Calculated properties

crystal  symmetry  method  result
Sc2AgSn  P4/mmm, tetragonal  r²SCAN  bare Drude plasma energy 3.48 eV; lowest principal unscreened plasma frequency 3.29 eV; lowest plasmon excitation energy 13.13 eV; solar-weighted absorptance of an optically thick sample 50 %; luminous transmittance T_lum for a 10 nm thin film 36 %; energy width ΔE of the hyperbolic window 0.00 eV
MgPtAl4  Cmcm  r²SCAN  bare Drude plasma energy 5.94 eV; lowest principal unscreened plasma frequency 4.43 eV; lowest plasmon excitation energy 16.29 eV; localized surface plasmon resonance quality factor −ε1/ε2 at 633 nm 0.34; solar-weighted absorptance of an optically thick sample 29 %; luminous transmittance T_lum for a 10 nm thin film 15 %
TbRu4P12  Im-3, cubic  r²SCAN  bare Drude plasma energy 1.62 eV; lowest plasmon excitation energy 21.83 eV; interband absorption onset energy 0.32 eV; solar-weighted absorptance of an optically thick sample 58 %; luminous transmittance T_lum for a 10 nm thin film 27 %; mean imaginary part of the interband dielectric function from 800 to 2500 nm 7.5
Ta4VRu3  P4/mmm  r²SCAN  bare Drude plasma energy 3.89 eV; lowest principal unscreened plasma frequency 3.70 eV; lowest plasmon excitation energy 16.20 eV; solar-weighted absorptance of an optically thick sample 39 %; luminous transmittance T_lum for a 10 nm thin film 14 %; energy width ΔE of the hyperbolic window 0.00 eV
CrMnFe  I4mm, tetragonal  r²SCAN  bare Drude plasma energy 3.94 eV; lowest principal unscreened plasma frequency 2.49 eV; lowest plasmon excitation energy 15.96 eV; solar-weighted absorptance of an optically thick sample 44 %; luminous transmittance T_lum for a 10 nm thin film 19 %; energy width ΔE of the hyperbolic window 0.00 eV
LaPdAgIn  R3m, rhombohedral  r²SCAN  bare Drude plasma energy 4.39 eV; lowest principal unscreened plasma frequency 2.45 eV; lowest plasmon excitation energy 10.96 eV; localized surface plasmon resonance quality factor −ε1/ε2 at 633 nm 0.43; solar-weighted absorptance of an optically thick sample 42 %; luminous transmittance T_lum for a 10 nm thin film 43 %
SrCaPd2P2  P-3m1, trigonal  r²SCAN  bare Drude plasma energy 4.98 eV; lowest principal unscreened plasma frequency 0.94 eV; lowest plasmon excitation energy 3.55 eV; transparency window width above the plasmon energy 0.00 eV; localized surface plasmon resonance quality factor −ε1/ε2 at 633 nm 0.07; solar-weighted absorptance of an optically thick sample 47 %
BaAg2ScSe4  I222, orthorhombic  r²SCAN+rVV10  bare Drude plasma energy 2.14 eV; lowest principal unscreened plasma frequency 1.95 eV; lowest plasmon excitation energy 11.21 eV; solar-weighted absorptance of an optically thick sample 76 %; luminous transmittance T_lum for a 10 nm thin film 81 %; energy width ΔE of the hyperbolic window 0.00 eV
Y6Zn5Al  Cmmm, orthorhombic  r²SCAN  bare Drude plasma energy 3.50 eV; lowest plasmon excitation energy 12.87 eV; solar-weighted absorptance of an optically thick sample 47 %; luminous transmittance T_lum for a 10 nm thin film 24 %; energy width ΔE of the hyperbolic window 0.00 eV; mean imaginary part of the interband dielectric function from 800 to 2500 nm 14
BaPdP2  Cmcm  r²SCAN  bare Drude plasma energy 3.97 eV; lowest principal unscreened plasma frequency 2.09 eV; lowest plasmon excitation energy 12.72 eV; localized surface plasmon resonance quality factor −ε1/ε2 at 633 nm 0.18; solar-weighted absorptance of an optically thick sample 46 %; luminous transmittance T_lum for a 10 nm thin film 50 %
TaVCrRu  F-43m, cubic  r²SCAN  bare Drude plasma energy 3.34 eV; lowest plasmon excitation energy 10.95 eV; localized surface plasmon resonance quality factor −ε1/ε2 at 633 nm 0.10; solar-weighted absorptance of an optically thick sample 35 %; luminous transmittance T_lum for a 10 nm thin film 12 %; mean imaginary part of the interband dielectric function from 800 to 2500 nm 62
BaPd2Si  Pmmn, orthorhombic  r²SCAN  bare Drude plasma energy 4.01 eV; lowest principal unscreened plasma frequency 1.18 eV; lowest plasmon excitation energy 10.76 eV; localized surface plasmon resonance quality factor −ε1/ε2 at 633 nm 0.23; solar-weighted absorptance of an optically thick sample 45 %; luminous transmittance T_lum for a 10 nm thin film 40 %